{"formula": "L12 Ni3Pd", "sg": "Pm-3m", "xc": "PET-OMat-S (machine-learned potential)", "cell volume per atom [A^3/atom]": 12}
{"formula": "(10-10)-oriented BaMg2 surface", "sg": "P63/mmc", "case": "film thickness 5.7 Å", "xc": "r²SCAN", "surface energy [J/m²]": 0.5}